When hexagonal Bi2Ge3O9 (P63/m) is calculated with r²SCAN (remark: doubtful: it includes the strain energy of another functional's geometry), the E_form is -1.6 eV atom⁻¹. We ran r²SCAN on Hf10MoWCu4 (Cmmm) (remark: doubtful: it includes the strain energy of another functional's geometry) and found that its E_form is 0.0 eV atom⁻¹. When orthorhombic TiMo3 (Cmmm) is calculated with r²SCAN+SOC, the E_form is -0.1 eV atom⁻¹. We ran r²SCAN on monoclinic AgGaSeS (Pc) and found that its E_form is -0.6 eV atom⁻¹. When monoclinic VSnS4 (P2/c) is calculated with rVV10, the E_form is -0.7 eV atom⁻¹. We ran PET-OMAD-S (machine-learned potential) on orthorhombic Ga5Sb2AsSe3 (Pmm2) and found that its E_form is -0.3 eV atom⁻¹. When monoclinic Bi2In2Sb2Se9 (C2/m) is calculated with rev-vdW-DF2, the E_form is -0.4 eV atom⁻¹. We ran HSE on monoclinic Cd2Ge2P3As (C2) and found that its E_form is -0.2 eV atom⁻¹.